Computed values

Within GGA-PBE, a 2D form of Ga1 In1 S1 Se1 is found to have an in-plane ⟨Y_2D⟩ of 56.76 N/m. Within PET-OMat-S (machine-learned potential), a 2D form of S1 Se1 Ti1 is found to have an in-plane ⟨Y_2D⟩ of 69.40 N/m. A 2D form of platinic oxide was studied in SevenNet-l3i5 (machine-learned potential), where its in-plane ⟨Y_2D⟩ equals 127.2 N/m. A 2D form of Br1 Cl3 N4 Si4 was studied in GGA-PBEsol, where its in-plane ⟨Y_2D⟩ equals 231.3 N/m. Within MACE-MPA-0 (machine-learned potential), a 2D form of hafnium(IV) selenide is found to have an in-plane ⟨Y_2D⟩ of 63.06 N/m. A 2D form of ordered In0.5Ga0.5Te was studied in GGA-PBEsol, where its in-plane ⟨Y_2D⟩ equals 46.27 N/m. A 2D form of Mo1 Se1 Te1 was studied in SevenNet-l3i5 (machine-learned potential), where its in-plane ⟨Y_2D⟩ equals 51.74 N/m. Within GGA-PBEsol, a 2D form of Bi1 S3 Sb1 is found to have an in-plane ⟨Y_2D⟩ of 71.89 N/m. Within GGA-PBEsol, a 2D form of boron nitride is found to have an in-plane ⟨Y_2D⟩ of 276.8 N/m. A 2D form of GST-124 was studied in GGA-PBE, where its in-plane ⟨Y_2D⟩ equals 83.32 N/m. Within PET-OMAD-S+D3(BJ) (machine-learned potential), a 2D form of aurous iodide (remark: doubtful: it relaxed to a cell whose proportions differ from the given one's by over 8%) is found to have an in-plane ⟨Y_2D⟩ of 21.09 N/m. A 2D form of antimony(III) sulfide was studied in PET-OMAD-S (machine-learned potential), where its in-plane ⟨Y_2D⟩ equals 50.96 N/m. Within GGA-PBE, a 2D form of Cl4 Pb1 Sn1 is found to have an in-plane ⟨Y_2D⟩ of 16.19 N/m. A 2D form of gallium monotelluride was studied in PET-OMat-S+D3(BJ) (machine-learned potential), where its in-plane ⟨Y_2D⟩ equals 57.40 N/m. Within DFT-LDA, a 2D form of dithallium selenide is found to have an in-plane ⟨Y_2D⟩ of 11.22 N/m. Within GGA-PBE, a 2D form of cadmium(II) selenide is found to have an in-plane ⟨Y_2D⟩ of 23.40 N/m. A sheet of SnS was studied in SevenNet-0 (machine-learned potential), where its in-plane ⟨Y_2D⟩ equals 23.97 N/m. A 2D form of molybdenum(IV) telluride was studied in DFT-LDA, where its in-plane ⟨Y_2D⟩ equals 92.50 N/m. A 2D form of indium(II) selenide was studied in GGA-PBEsol, where its in-plane ⟨Y_2D⟩ equals 24.43 N/m. Within SevenNet-l3i5 (machine-learned potential), a 2D form of tungsten(IV) oxide is found to have an in-plane ⟨Y_2D⟩ of 51.94 N/m. A 2D form of ordered GeS0.5Se0.5 was studied in GGA-PBEsol, where its in-plane ⟨Y_2D⟩ equals 41.00 N/m. A sheet of CdCl2 was studied in PET-OMAD-S (machine-learned potential), where its in-plane ⟨Y_2D⟩ equals 26.79 N/m. Within GGA-PBEsol, a 2D form of hafnium(IV) sulfide is found to have an in-plane ⟨Y_2D⟩ of 81.50 N/m. Within GGA-PBE, a 2D form of molybdenum(IV) sulfide is found to have an in-plane ⟨Y_2D⟩ of 123.6 N/m. A sheet of TiSe2 was studied in PET-OMat-S (machine-learned potential), where its in-plane ⟨Y_2D⟩ equals 55.96 N/m. Within PET-OMAD-S (machine-learned potential), a 2D form of gallium monoselenide is found to have an in-plane ⟨Y_2D⟩ of 65.40 N/m. Within PET-OMat-S (machine-learned potential), a 2D form of vanadium(IV) sulfide is found to have an in-plane ⟨Y_2D⟩ of 83.87 N/m. Within LAK, a 2D form of anhydrous magnesium chloride is found to have an in-plane ⟨Y_2D⟩ of 42.29 N/m. Within PET-OMat-S (machine-learned potential), a 2D form of Re1 S1 Te1 is found to have an in-plane ⟨Y_2D⟩ of 54.83 N/m. Within MACE-MPA-0 (machine-learned potential), a 2D form of niobium(IV) sulfide is found to have an in-plane ⟨Y_2D⟩ of 65.20 N/m. A 2D form of As1 Sc1 Se2 Te1 was studied in GGA-PBE (remark: doubtful: differences from other cells or methods may come from unequal k-meshes, smearings or other settings), where its in-plane ⟨Y_2D⟩ equals 73.03 N/m. Within GGA-PBEsol, a 2D form of elemental bismuth is found to have an in-plane ⟨Y_2D⟩ of 26.26 N/m.